We ran r²SCAN+rVV10 on an m-ZrO₂ (-111) slab in vacuum (P21/c, 6 cation layers) (with 2 H2O taken up on each face, doped with 1 Ge for Zr per 44 Å² cell, dopants in the outermost cation layer) (remark: not checked against measurements; sensitive to the arrangement of H) and found that its change on doping in the vacuum-level step (face near the dopants minus far face) is -0.42 eV.
We ran PBEsol on r²SCAN+rVV10 geometries on a free-standing (-111) film of 6 cation layers cut from monoclinic (P21/c) Hf0.5Zr0.5O2 (Hf and Zr in alternate planes, with 2 H2O taken up on each face, doped with 1 Sr for Hf and 1 O vacancy per 44 Å² cell, dopants in the outermost cation layer at the face with the higher vacuum level before doping) (remark: not checked against measurements; sensitive to the arrangement of H) and found that its change on doping in the vacuum-level step (face with the higher vacuum level before doping minus face with the lower vacuum level before doping) is -0.75 eV.